Computed values

According to BLYP, tetragonal AgY3Mg2 (P4/mmm) (remark: doubtful: it includes the strain energy of another functional's geometry) has a formation energy per atom of -0.19 eV per atom.
According to PBEsol+SOC, tetragonal Al12AuPtSr2 (I4/mmm) has a formation energy per atom of -0.40 eV per atom.